- a Ge dangling bond (backed by three Si) near the interface of SiO2 on relaxed Si0.75Ge0.25(001), 0.5 Å into the Si0.75Ge0.25 from interface 2, total charge 0, reaction: Ge• + HF → Ge-F + H: DFT-HSE06 (remark: one path at one site in one model; not checked against measurements) energy change from the isolated neutral dangling bond and gaseous HF to the initial state -0.16 eV, transition-state energy, ETS, with the bare neutral dangling bond and HF in the gas phase as the energy zero 1.97 eV, final-state energy relative to the isolated neutral dangling bond and gas-phase HF 1.48 eV, asymptotic reaction energy (separated reactants to separated products) 1.42 eV